Computed values

- amorphous Si₃N₄ surface with 4.3 NH₂ and 4.3 NH groups per nm², as against an amorphous SiO₂ surface with 4.1 OH groups per nm², initial uptake of tetrakis(dimethylamido)molybdenum with no inhibitor, at 10 Pa precursor: transition-state theory on r2SCAN+rVV10 (no better than guessing on published processes) (remark: this method missed its lab check on sticking probabilities; first steps on ideal surfaces, not a film's selectivity; one patch of a glass that a learned potential made; the reference surface relaxed to a lower form; the slab has a lower form; this approach missed its lab check on selectivity; uptake on SiO2 may be too high) orders of magnitude by which the uptake rate on Si₃N₄ exceeds that on SiO₂ at 150 °C -5.5, orders of magnitude by which the uptake rate on Si₃N₄ exceeds that on SiO₂ at 250 °C -5.7, orders of magnitude by which the uptake rate on Si₃N₄ exceeds that on SiO₂ at 350 °C -5.9